Relaxed structures from a DFT study of the Zr adatom on Si-terminated C49 ZrSi2(130)

They can include metastable forms and reference structures, such as a clean host or a free molecule. Learned potentials proposed many of the starting structures, and made any amorphous part.

A slab (Si52Zr25), relaxed in r2SCAN with the first 36 atoms held:
77
Lattice="7.3328 -9.2654 0 7.3328 9.2654 0 0 0 24" pbc="T T F"
Si 4.583 -1.419 6.5
Si 8.249 -1.419 6.5
Si 11.916 -1.419 6.5
Si 8.249 7.846 6.5
Zr 8.249 -7.868 6.702
Zr 4.583 1.397 6.702
Zr 8.249 1.397 6.702
Zr 11.916 1.397 6.702
Si 4.583 -4.888 6.783
Si 8.249 -4.888 6.783
Si 4.583 4.377 6.783
Si 8.249 4.377 6.783
Si 6.416 -6.121 7.7
Si 2.75 3.145 7.7
Si 6.416 3.145 7.7
Si 10.083 3.145 7.7
Zr 2.75 -3.14 7.781
Zr 6.416 -3.14 7.781
Zr 10.083 -3.14 7.781
Zr 6.416 6.125 7.781
Si 2.75 -0.324 7.983
Si 6.416 -0.324 7.983
Si 10.083 -0.324 7.983
Si 13.749 -0.324 7.983
Si 0.917 0.782 9.458
Si 4.583 0.782 9.458
Si 8.249 0.782 9.458
Si 11.916 0.782 9.458
Zr 4.583 -5.667 9.661
Zr 8.249 -5.667 9.661
Si 4.583 -2.686 9.742
Si 8.249 -2.686 9.742
Si 11.916 -2.686 9.742
Zr 4.583 3.599 9.661
Zr 8.249 3.599 9.661
Si 8.249 6.579 9.742
Si 6.413 -3.907 10.698
Si 10.069 -3.905 10.674
Si 6.423 5.344 10.726
Si 10.091 5.356 10.661
Zr 2.757 -0.952 10.8
Zr 10.086 -0.958 10.775
Zr 13.749 -0.972 10.786
Zr 6.409 -0.937 10.806
Si 6.423 1.875 10.942
Si 10.054 1.862 10.892
Si 6.39 -7.421 10.956
Si 2.733 1.835 10.962
Si 4.559 2.888 12.236
Si 8.237 -6.354 12.305
Si 11.922 2.952 12.342
Si 8.304 2.934 12.401
Zr 11.878 -3.519 12.639
Zr 4.577 -3.418 12.643
Zr 8.334 5.797 12.609
Zr 8.211 -3.463 12.703
Si 8.255 -0.56 12.74
Si 11.965 -0.679 12.826
Si 4.598 -0.505 12.847
Si 0.896 -0.593 12.866
Zr 10.188 1.154 13.5
Zr 6.362 -8.015 13.632
Zr 2.715 1.295 13.639
Zr 6.415 1.347 13.64
Si 10.016 -5.197 13.79
Si 2.774 -1.614 13.803
Si 6.442 7.484 13.824
Si 10.083 -1.694 13.873
Si 6.087 -5.258 14.017
Si 6.43 -1.554 13.961
Si 9.927 3.917 13.951
Si 4.788 3.414 14.53
Si 8.127 -6.145 14.79
Si 11.619 2.744 15.194
Si 8.341 2.433 15.261
Zr 8.425 -0.359 15.48
Si 10.135 1.392 16.447

A slab (Si52Zr25), relaxed in r2SCAN with the first 36 atoms held:
77
Lattice="7.3328 -9.2654 0 7.3328 9.2654 0 0 0 24" pbc="T T F"
Si 4.583 -1.419 6.5
Si 8.249 -1.419 6.5
Si 11.916 -1.419 6.5
Si 8.249 7.846 6.5
Zr 8.249 -7.868 6.702
Zr 4.583 1.397 6.702
Zr 8.249 1.397 6.702
Zr 11.916 1.397 6.702
Si 4.583 -4.888 6.783
Si 8.249 -4.888 6.783
Si 4.583 4.377 6.783
Si 8.249 4.377 6.783
Si 6.416 -6.121 7.7
Si 2.75 3.145 7.7
Si 6.416 3.145 7.7
Si 10.083 3.145 7.7
Zr 2.75 -3.14 7.781
Zr 6.416 -3.14 7.781
Zr 10.083 -3.14 7.781
Zr 6.416 6.125 7.781
Si 2.75 -0.324 7.983
Si 6.416 -0.324 7.983
Si 10.083 -0.324 7.983
Si 13.749 -0.324 7.983
Si 0.917 0.782 9.458
Si 4.583 0.782 9.458
Si 8.249 0.782 9.458
Si 11.916 0.782 9.458
Zr 4.583 -5.667 9.661
Zr 8.249 -5.667 9.661
Si 4.583 -2.686 9.742
Si 8.249 -2.686 9.742
Si 11.916 -2.686 9.742
Zr 4.583 3.599 9.661
Zr 8.249 3.599 9.661
Si 8.249 6.579 9.742
Si 10.097 -3.896 10.636
Si 6.405 -3.926 10.717
Si 6.417 5.358 10.659
Si 10.075 5.365 10.656
Zr 2.751 -0.952 10.799
Zr 6.417 -0.952 10.803
Zr 10.085 -0.952 10.801
Zr 13.744 -0.945 10.799
Si 2.754 1.839 10.926
Si 6.418 1.842 10.938
Si 6.422 -7.402 10.955
Si 10.088 1.838 10.962
Si 11.917 2.904 12.241
Si 8.26 -6.339 12.299
Si 8.278 2.904 12.294
Si 4.647 2.896 12.361
Zr 4.53 -3.48 12.638
Zr 8.291 -3.465 12.596
Zr 11.924 -3.394 12.613
Zr 8.211 5.787 12.659
Si 0.902 -0.542 12.834
Si 8.239 -0.543 12.786
Si 11.928 -0.506 12.84
Si 4.603 -0.619 12.907
Zr 6.427 -7.897 13.646
Si 10.184 -5.28 13.588
Zr 6.455 1.233 13.608
Zr 2.741 1.26 13.627
Zr 10.078 1.306 13.645
Si 2.716 -1.648 13.829
Si 10.08 -1.579 13.839
Si 10.031 4.075 13.785
Si 6.479 -1.721 13.862
Si 6.164 4.05 13.95
Si 6.407 7.701 13.878
Si 4.817 -5.833 14.528
Si 7.939 -5.743 14.708
Si 8.137 3.109 14.796
Zr 9.42 -3.583 15.472
Si 4.503 4.813 15.462
Si 2.782 2.98 15.773

A slab (Si52Zr25), relaxed in r2SCAN with the first 36 atoms held:
77
Lattice="7.3328 -9.2654 0 7.3328 9.2654 0 0 0 24" pbc="T T F"
Si 4.583 -1.419 6.5
Si 8.249 -1.419 6.5
Si 11.916 -1.419 6.5
Si 8.249 7.846 6.5
Zr 8.249 -7.868 6.702
Zr 4.583 1.397 6.702
Zr 8.249 1.397 6.702
Zr 11.916 1.397 6.702
Si 4.583 -4.888 6.783
Si 8.249 -4.888 6.783
Si 4.583 4.377 6.783
Si 8.249 4.377 6.783
Si 6.416 -6.121 7.7
Si 2.75 3.145 7.7
Si 6.416 3.145 7.7
Si 10.083 3.145 7.7
Zr 2.75 -3.14 7.781
Zr 6.416 -3.14 7.781
Zr 10.083 -3.14 7.781
Zr 6.416 6.125 7.781
Si 2.75 -0.324 7.983
Si 6.416 -0.324 7.983
Si 10.083 -0.324 7.983
Si 13.749 -0.324 7.983
Si 0.917 0.782 9.458
Si 4.583 0.782 9.458
Si 8.249 0.782 9.458
Si 11.916 0.782 9.458
Zr 4.583 -5.667 9.661
Zr 8.249 -5.667 9.661
Si 4.583 -2.686 9.742
Si 8.249 -2.686 9.742
Si 11.916 -2.686 9.742
Zr 4.583 3.599 9.661
Zr 8.249 3.599 9.661
Si 8.249 6.579 9.742
Si 10.079 -3.888 10.633
Si 6.406 -3.908 10.713
Si 6.429 5.353 10.696
Si 10.078 5.359 10.662
Zr 2.746 -0.953 10.801
Zr 10.087 -0.953 10.83
Zr 6.427 -0.945 10.814
Zr 13.751 -0.931 10.813
Si 2.748 1.824 10.925
Si 10.072 1.84 10.939
Si 6.458 1.852 10.949
Si 6.39 -7.403 10.967
Si 4.625 2.853 12.232
Si 8.214 -6.367 12.318
Si 11.895 2.918 12.27
Si 8.257 2.955 12.334
Zr 8.255 -3.428 12.606
Zr 11.91 -3.43 12.578
Zr 8.269 5.846 12.639
Zr 4.531 -3.46 12.656
Si 4.605 -0.569 12.861
Si 8.27 -0.589 12.928
Si 0.909 -0.506 12.875
Si 11.91 -0.544 12.889
Si 10.103 -5.288 13.331
Zr 2.801 1.292 13.613
Zr 6.407 1.329 13.645
Zr 10.083 1.299 13.61
Zr 6.401 -7.9 13.672
Si 2.742 -1.614 13.828
Si 9.921 4.018 13.893
Si 6.409 7.698 13.918
Si 10.115 -1.68 13.999
Si 6.417 -1.593 13.983
Si 4.893 -5.639 14.51
Si 7.454 3.824 14.491
Si 4.826 3.352 14.646
Si 8.054 -5.541 14.689
Si 6.426 -3.753 14.913
Si 5.883 5.632 15.127
Zr 10.489 -3.955 15.422

A slab (Si52Zr25), relaxed in r2SCAN with the first 36 atoms held:
77
Lattice="7.3328 -9.2654 0 7.3328 9.2654 0 0 0 24" pbc="T T F"
Si 4.583 -1.419 6.5
Si 8.249 -1.419 6.5
Si 11.916 -1.419 6.5
Si 8.249 7.846 6.5
Zr 8.249 -7.868 6.702
Zr 4.583 1.397 6.702
Zr 8.249 1.397 6.702
Zr 11.916 1.397 6.702
Si 4.583 -4.888 6.783
Si 8.249 -4.888 6.783
Si 4.583 4.377 6.783
Si 8.249 4.377 6.783
Si 6.416 -6.121 7.7
Si 2.75 3.145 7.7
Si 6.416 3.145 7.7
Si 10.083 3.145 7.7
Zr 2.75 -3.14 7.781
Zr 6.416 -3.14 7.781
Zr 10.083 -3.14 7.781
Zr 6.416 6.125 7.781
Si 2.75 -0.324 7.983
Si 6.416 -0.324 7.983
Si 10.083 -0.324 7.983
Si 13.749 -0.324 7.983
Si 0.917 0.782 9.458
Si 4.583 0.782 9.458
Si 8.249 0.782 9.458
Si 11.916 0.782 9.458
Zr 4.583 -5.667 9.661
Zr 8.249 -5.667 9.661
Si 4.583 -2.686 9.742
Si 8.249 -2.686 9.742
Si 11.916 -2.686 9.742
Zr 4.583 3.599 9.661
Zr 8.249 3.599 9.661
Si 8.249 6.579 9.742
Si 6.418 -3.901 10.667
Si 10.079 -3.9 10.662
Si 6.42 5.346 10.721
Si 10.083 5.363 10.654
Zr 2.76 -0.953 10.803
Zr 13.742 -0.961 10.799
Zr 6.411 -0.945 10.798
Zr 10.086 -0.95 10.787
Si 6.412 -7.434 10.949
Si 2.742 1.835 10.946
Si 10.093 1.844 10.914
Si 6.414 1.869 10.92
Si 8.234 -6.351 12.319
Si 4.55 2.914 12.25
Si 8.258 2.906 12.322
Si 11.917 2.938 12.321
Zr 4.571 -3.463 12.635
Zr 11.886 -3.464 12.631
Zr 8.252 -3.45 12.659
Si 8.251 -0.568 12.742
Zr 8.294 5.8 12.652
Si 11.927 -0.578 12.826
Si 4.568 -0.547 12.833
Si 0.91 -0.574 12.861
Zr 6.411 -7.989 13.641
Zr 10.105 1.248 13.628
Zr 2.748 1.301 13.638
Zr 6.424 1.265 13.605
Si 6.396 -5.206 13.785
Si 10.101 -5.2 13.769
Si 10.007 3.997 13.755
Si 6.406 7.586 13.826
Si 10.097 -1.65 13.897
Si 2.757 -1.624 13.851
Si 6.395 -1.64 13.901
Si 7.334 3.844 14.456
Si 4.892 3.38 14.563
Si 8.259 -6.174 14.903
Si 11.86 3.056 14.885
Zr 8.236 -0.557 15.453
Si 8.19 1.977 15.668

A slab (Si52Zr25), relaxed in r2SCAN with the first 36 atoms held:
77
Lattice="7.3328 -9.2654 0 7.3328 9.2654 0 0 0 24" pbc="T T F"
Si 4.583 -1.419 6.5
Si 8.249 -1.419 6.5
Si 11.916 -1.419 6.5
Si 8.249 7.846 6.5
Zr 8.249 -7.868 6.702
Zr 4.583 1.397 6.702
Zr 8.249 1.397 6.702
Zr 11.916 1.397 6.702
Si 4.583 -4.888 6.783
Si 8.249 -4.888 6.783
Si 4.583 4.377 6.783
Si 8.249 4.377 6.783
Si 6.416 -6.121 7.7
Si 2.75 3.145 7.7
Si 6.416 3.145 7.7
Si 10.083 3.145 7.7
Zr 2.75 -3.14 7.781
Zr 6.416 -3.14 7.781
Zr 10.083 -3.14 7.781
Zr 6.416 6.125 7.781
Si 2.75 -0.324 7.983
Si 6.416 -0.324 7.983
Si 10.083 -0.324 7.983
Si 13.749 -0.324 7.983
Si 0.917 0.782 9.458
Si 4.583 0.782 9.458
Si 8.249 0.782 9.458
Si 11.916 0.782 9.458
Zr 4.583 -5.667 9.661
Zr 8.249 -5.667 9.661
Si 4.583 -2.686 9.742
Si 8.249 -2.686 9.742
Si 11.916 -2.686 9.742
Zr 4.583 3.599 9.661
Zr 8.249 3.599 9.661
Si 8.249 6.579 9.742
Si 6.408 -3.892 10.637
Si 10.094 -3.913 10.677
Si 6.409 5.368 10.668
Si 10.076 5.36 10.654
Zr 2.762 -0.952 10.819
Zr 6.415 -0.952 10.828
Zr 10.083 -0.947 10.806
Zr 13.753 -0.948 10.79
Si 6.422 -7.433 10.903
Si 10.053 1.824 10.924
Si 2.768 1.847 10.953
Si 6.43 1.837 10.964
Si 8.348 -6.349 12.303
Si 4.631 2.892 12.27
Si 8.248 2.92 12.323
Si 11.846 2.908 12.295
Zr 4.542 -3.432 12.614
Zr 8.256 -3.386 12.564
Zr 8.254 5.832 12.633
Zr 11.906 -3.46 12.668
Si 0.915 -0.522 12.821
Si 11.93 -0.514 12.832
Si 8.229 -0.563 12.899
Si 4.63 -0.6 12.954
Si 6.42 -5.265 13.239
Zr 6.44 -7.906 13.691
Zr 2.733 1.307 13.702
Zr 6.43 1.3 13.663
Zr 10.104 1.316 13.66
Si 6.441 4.09 13.769
Si 10.146 4.066 13.797
Si 6.419 7.682 13.839
Si 2.718 -1.586 13.88
Si 10.114 -1.593 13.856
Si 6.473 -1.744 14.026
Si 9.475 -5.148 14.182
Si 4.386 3.335 14.647
Si 8.272 3.094 14.906
Si 4.808 -5.905 15.02
Zr 6.991 -4.49 15.549
Si 8.368 -6.731 15.576

A slab (Si52Zr25), relaxed in r2SCAN with the first 36 atoms held:
77
Lattice="7.3328 -9.2654 0 7.3328 9.2654 0 0 0 24" pbc="T T F"
Si 4.583 -1.419 6.5
Si 8.249 -1.419 6.5
Si 11.916 -1.419 6.5
Si 8.249 7.846 6.5
Zr 8.249 -7.868 6.702
Zr 4.583 1.397 6.702
Zr 8.249 1.397 6.702
Zr 11.916 1.397 6.702
Si 4.583 -4.888 6.783
Si 8.249 -4.888 6.783
Si 4.583 4.377 6.783
Si 8.249 4.377 6.783
Si 6.416 -6.121 7.7
Si 2.75 3.145 7.7
Si 6.416 3.145 7.7
Si 10.083 3.145 7.7
Zr 2.75 -3.14 7.781
Zr 6.416 -3.14 7.781
Zr 10.083 -3.14 7.781
Zr 6.416 6.125 7.781
Si 2.75 -0.324 7.983
Si 6.416 -0.324 7.983
Si 10.083 -0.324 7.983
Si 13.749 -0.324 7.983
Si 0.917 0.782 9.458
Si 4.583 0.782 9.458
Si 8.249 0.782 9.458
Si 11.916 0.782 9.458
Zr 4.583 -5.667 9.661
Zr 8.249 -5.667 9.661
Si 4.583 -2.686 9.742
Si 8.249 -2.686 9.742
Si 11.916 -2.686 9.742
Zr 4.583 3.599 9.661
Zr 8.249 3.599 9.661
Si 8.249 6.579 9.742
Si 6.42 -3.92 10.721
Si 10.083 -3.903 10.654
Si 6.419 5.365 10.667
Si 10.079 5.366 10.662
Zr 6.409 -0.961 10.8
Zr 10.093 -0.953 10.803
Zr 2.753 -0.95 10.787
Zr 13.744 -0.944 10.798
Si 6.414 -7.396 10.92
Si 2.76 1.844 10.915
Si 6.412 1.831 10.949
Si 10.075 1.834 10.946
Si 8.258 -6.358 12.324
Si 4.584 2.938 12.32
Si 8.234 2.914 12.319
Si 11.882 2.914 12.25
Zr 4.553 -3.463 12.63
Zr 11.904 -3.464 12.636
Zr 8.294 -3.466 12.651
Si 0.918 -0.568 12.742
Zr 8.253 5.815 12.659
Si 4.594 -0.578 12.826
Si 11.901 -0.548 12.833
Si 8.243 -0.574 12.861
Zr 6.424 -8.001 13.604
Zr 2.773 1.248 13.628
Zr 6.411 1.277 13.641
Zr 10.081 1.3 13.638
Si 10.006 -5.268 13.757
Si 6.405 -1.68 13.825
Si 6.399 4.059 13.784
Si 10.102 4.065 13.771
Si 2.764 -1.65 13.898
Si 10.09 -1.625 13.85
Si 6.395 7.624 13.902
Si 7.33 -5.419 14.454
Si 4.892 -5.888 14.564
Si 4.528 3.058 14.884
Si 8.26 3.09 14.904
Zr 0.903 -0.555 15.454
Si 8.189 -7.286 15.666

A slab (Si52Zr25), relaxed in r2SCAN with the first 36 atoms held:
77
Lattice="7.3328 -9.2654 0 7.3328 9.2654 0 0 0 24" pbc="T T F"
Si 4.583 -1.419 6.5
Si 8.249 -1.419 6.5
Si 11.916 -1.419 6.5
Si 8.249 7.846 6.5
Zr 8.249 -7.868 6.702
Zr 4.583 1.397 6.702
Zr 8.249 1.397 6.702
Zr 11.916 1.397 6.702
Si 4.583 -4.888 6.783
Si 8.249 -4.888 6.783
Si 4.583 4.377 6.783
Si 8.249 4.377 6.783
Si 6.416 -6.121 7.7
Si 2.75 3.145 7.7
Si 6.416 3.145 7.7
Si 10.083 3.145 7.7
Zr 2.75 -3.14 7.781
Zr 6.416 -3.14 7.781
Zr 10.083 -3.14 7.781
Zr 6.416 6.125 7.781
Si 2.75 -0.324 7.983
Si 6.416 -0.324 7.983
Si 10.083 -0.324 7.983
Si 13.749 -0.324 7.983
Si 0.917 0.782 9.458
Si 4.583 0.782 9.458
Si 8.249 0.782 9.458
Si 11.916 0.782 9.458
Zr 4.583 -5.667 9.661
Zr 8.249 -5.667 9.661
Si 4.583 -2.686 9.742
Si 8.249 -2.686 9.742
Si 11.916 -2.686 9.742
Zr 4.583 3.599 9.661
Zr 8.249 3.599 9.661
Si 8.249 6.579 9.742
Si 6.416 -3.89 10.671
Si 10.084 -3.905 10.654
Si 6.416 5.352 10.72
Si 10.081 5.361 10.655
Zr 2.753 -0.955 10.811
Zr 10.079 -0.955 10.811
Zr 6.416 -0.939 10.84
Zr 13.749 -0.95 10.788
Si 6.416 -7.432 10.913
Si 2.752 1.822 10.921
Si 10.08 1.822 10.921
Si 6.416 1.868 10.97
Si 8.284 -6.372 12.277
Si 4.55 2.897 12.277
Si 8.282 2.897 12.276
Si 11.881 2.894 12.278
Zr 4.546 -3.43 12.644
Zr 8.287 -3.431 12.644
Zr 11.882 -3.459 12.653
Zr 8.283 5.807 12.653
Si 0.884 -0.588 12.868
Si 11.948 -0.588 12.869
Si 4.591 -0.535 12.902
Si 8.241 -0.535 12.903
Si 6.417 -5.294 13.388
Zr 6.416 -7.963 13.612
Zr 2.667 1.318 13.656
Zr 10.165 1.319 13.657
Zr 6.416 1.357 13.653
Si 10.073 -5.226 13.777
Si 10.095 4.04 13.777
Si 2.751 -1.601 13.877
Si 10.081 -1.602 13.877
Si 6.416 -1.626 14.032
Si 6.416 7.634 13.983
Si 4.983 3.62 14.518
Si 7.852 3.619 14.517
Si 6.418 5.515 15.017
Si 8.152 -5.954 15.063
Si 12.017 3.316 15.064
Zr 6.421 -3.948 15.504

A slab (Si52Zr25), relaxed in r2SCAN with the first 36 atoms held:
77
Lattice="7.3328 -9.2654 0 7.3328 9.2654 0 0 0 24" pbc="T T F"
Si 4.583 -1.419 6.5
Si 8.249 -1.419 6.5
Si 11.916 -1.419 6.5
Si 8.249 7.846 6.5
Zr 8.249 -7.868 6.702
Zr 4.583 1.397 6.702
Zr 8.249 1.397 6.702
Zr 11.916 1.397 6.702
Si 4.583 -4.888 6.783
Si 8.249 -4.888 6.783
Si 4.583 4.377 6.783
Si 8.249 4.377 6.783
Si 6.416 -6.121 7.7
Si 2.75 3.145 7.7
Si 6.416 3.145 7.7
Si 10.083 3.145 7.7
Zr 2.75 -3.14 7.781
Zr 6.416 -3.14 7.781
Zr 10.083 -3.14 7.781
Zr 6.416 6.125 7.781
Si 2.75 -0.324 7.983
Si 6.416 -0.324 7.983
Si 10.083 -0.324 7.983
Si 13.749 -0.324 7.983
Si 0.917 0.782 9.458
Si 4.583 0.782 9.458
Si 8.249 0.782 9.458
Si 11.916 0.782 9.458
Zr 4.583 -5.667 9.661
Zr 8.249 -5.667 9.661
Si 4.583 -2.686 9.742
Si 8.249 -2.686 9.742
Si 11.916 -2.686 9.742
Zr 4.583 3.599 9.661
Zr 8.249 3.599 9.661
Si 8.249 6.579 9.742
Si 6.416 -3.909 10.655
Si 10.076 -3.901 10.658
Si 6.431 5.367 10.659
Si 10.077 5.356 10.668
Zr 2.743 -0.965 10.77
Zr 6.434 -0.956 10.794
Zr 10.083 -0.959 10.798
Zr 13.755 -0.941 10.777
Si 6.414 -7.416 10.924
Si 2.741 1.829 10.914
Si 6.416 1.845 10.931
Si 10.088 1.843 10.933
Si 4.572 2.952 12.336
Si 11.912 3.005 12.325
Si 8.225 -6.332 12.405
Si 8.249 2.945 12.485
Zr 4.581 -3.454 12.602
Zr 8.224 -3.432 12.609
Zr 11.945 -3.429 12.577
Zr 8.237 5.83 12.674
Si 4.583 -0.586 12.794
Si 11.901 -0.562 12.786
Si 0.934 -0.518 12.804
Si 8.294 -0.597 12.919
Zr 6.357 -7.993 13.582
Si 10.065 -5.249 13.598
Zr 6.372 1.233 13.602
Zr 2.81 1.262 13.641
Zr 10.169 1.275 13.594
Si 6.5 -5.203 13.783
Si 2.742 -1.605 13.832
Si 6.405 -1.623 13.842
Si 6.323 3.977 13.756
Si 10.055 4.046 13.764
Si 6.429 7.767 13.846
Si 10.13 -1.643 14.014
Si 11.941 3.09 14.832
Si 6.358 5.851 15.127
Si 4.792 2.605 15.228
Zr 11.034 -3.773 15.498
Si 2.575 3.079 15.778

A slab (Si52Zr25), relaxed in r2SCAN with the first 36 atoms held:
77
Lattice="7.3328 -9.2654 0 7.3328 9.2654 0 0 0 24" pbc="T T F"
Si 4.583 -1.419 6.5
Si 8.249 -1.419 6.5
Si 11.916 -1.419 6.5
Si 8.249 7.846 6.5
Zr 8.249 -7.868 6.702
Zr 4.583 1.397 6.702
Zr 8.249 1.397 6.702
Zr 11.916 1.397 6.702
Si 4.583 -4.888 6.783
Si 8.249 -4.888 6.783
Si 4.583 4.377 6.783
Si 8.249 4.377 6.783
Si 6.416 -6.121 7.7
Si 2.75 3.145 7.7
Si 6.416 3.145 7.7
Si 10.083 3.145 7.7
Zr 2.75 -3.14 7.781
Zr 6.416 -3.14 7.781
Zr 10.083 -3.14 7.781
Zr 6.416 6.125 7.781
Si 2.75 -0.324 7.983
Si 6.416 -0.324 7.983
Si 10.083 -0.324 7.983
Si 13.749 -0.324 7.983
Si 0.917 0.782 9.458
Si 4.583 0.782 9.458
Si 8.249 0.782 9.458
Si 11.916 0.782 9.458
Zr 4.583 -5.667 9.661
Zr 8.249 -5.667 9.661
Si 4.583 -2.686 9.742
Si 8.249 -2.686 9.742
Si 11.916 -2.686 9.742
Zr 4.583 3.599 9.661
Zr 8.249 3.599 9.661
Si 8.249 6.579 9.742
Si 10.068 -3.902 10.646
Si 6.426 5.354 10.637
Si 6.415 -3.914 10.654
Si 10.073 5.356 10.712
Zr 2.746 -0.956 10.802
Zr 6.428 -0.949 10.802
Zr 10.085 -0.939 10.822
Zr 13.753 -0.938 10.809
Si 6.431 -7.422 10.928
Si 2.749 1.841 10.93
Si 6.398 1.848 10.963
Si 10.081 1.867 10.969
Si 8.251 2.894 12.226
Si 11.96 2.924 12.266
Si 8.245 -6.338 12.385
Si 4.629 2.969 12.365
Zr 11.929 -3.396 12.533
Zr 4.613 -3.465 12.629
Zr 8.226 -3.421 12.6
Zr 8.193 5.793 12.641
Si 11.904 -0.495 12.835
Si 0.941 -0.587 12.904
Si 4.576 -0.585 12.857
Si 8.282 -0.555 12.918
Zr 6.406 -7.972 13.618
Si 10.067 -5.241 13.561
Zr 2.803 1.281 13.652
Zr 6.399 1.295 13.678
Zr 10.091 1.355 13.651
Si 6.495 -5.229 13.779
Si 6.422 -1.624 13.836
Si 6.372 7.654 13.865
Si 2.759 -1.662 13.958
Si 10.136 -1.612 13.99
Si 6.065 4.158 14.092
Si 8.405 3.591 14.454
Si 11.611 3.587 14.527
Si 10.045 5.406 14.908
Zr 11.202 -3.81 15.406
Si 4.851 2.583 15.48
Si 2.598 3.158 15.764

A slab (Si52Zr25), relaxed in r2SCAN with the first 36 atoms held:
77
Lattice="7.3328 -9.2654 0 7.3328 9.2654 0 0 0 24" pbc="T T F"
Si 4.583 -1.419 6.5
Si 8.249 -1.419 6.5
Si 11.916 -1.419 6.5
Si 8.249 7.846 6.5
Zr 8.249 -7.868 6.702
Zr 4.583 1.397 6.702
Zr 8.249 1.397 6.702
Zr 11.916 1.397 6.702
Si 4.583 -4.888 6.783
Si 8.249 -4.888 6.783
Si 4.583 4.377 6.783
Si 8.249 4.377 6.783
Si 6.416 -6.121 7.7
Si 2.75 3.145 7.7
Si 6.416 3.145 7.7
Si 10.083 3.145 7.7
Zr 2.75 -3.14 7.781
Zr 6.416 -3.14 7.781
Zr 10.083 -3.14 7.781
Zr 6.416 6.125 7.781
Si 2.75 -0.324 7.983
Si 6.416 -0.324 7.983
Si 10.083 -0.324 7.983
Si 13.749 -0.324 7.983
Si 0.917 0.782 9.458
Si 4.583 0.782 9.458
Si 8.249 0.782 9.458
Si 11.916 0.782 9.458
Zr 4.583 -5.667 9.661
Zr 8.249 -5.667 9.661
Si 4.583 -2.686 9.742
Si 8.249 -2.686 9.742
Si 11.916 -2.686 9.742
Zr 4.583 3.599 9.661
Zr 8.249 3.599 9.661
Si 8.249 6.579 9.742
Si 6.402 -3.902 10.646
Si 10.093 -3.911 10.637
Si 6.406 5.356 10.712
Si 10.082 5.351 10.654
Zr 13.746 -0.956 10.802
Zr 2.761 -0.949 10.802
Zr 6.419 -0.939 10.822
Zr 10.086 -0.938 10.809
Si 6.416 -7.424 10.93
Si 10.098 1.843 10.929
Si 2.732 1.848 10.963
Si 6.415 1.866 10.969
Si 4.585 2.893 12.226
Si 8.294 2.924 12.266
Si 8.295 -6.296 12.365
Si 11.911 2.928 12.385
Zr 8.263 -3.396 12.534
Zr 11.86 -3.472 12.641
Zr 4.56 -3.421 12.6
Zr 8.28 5.801 12.629
Si 8.238 -0.495 12.835
Si 0.91 -0.585 12.858
Si 4.616 -0.555 12.918
Si 11.94 -0.587 12.903
Si 6.4 -5.241 13.562
Zr 10.073 1.294 13.618
Zr 6.47 -7.984 13.652
Zr 2.732 1.295 13.679
Zr 6.424 1.355 13.651
Si 2.756 -1.625 13.836
Si 10.162 4.036 13.779
Si 10.039 -1.611 13.864
Si 6.471 -1.612 13.991
Si 6.425 7.603 13.957
Si 9.732 -5.109 14.091
Si 4.739 3.591 14.454
Si 7.945 3.588 14.527
Si 6.379 5.405 14.908
Zr 7.536 -3.811 15.407
Si 8.521 -6.681 15.485
Si 6.267 -6.108 15.764
